First-principles data

Ga2BaLi2O2N2 [P4_2/m]; HSE06; calculated smallest valence-to-conduction band separation at the same k-point: 3.88 eV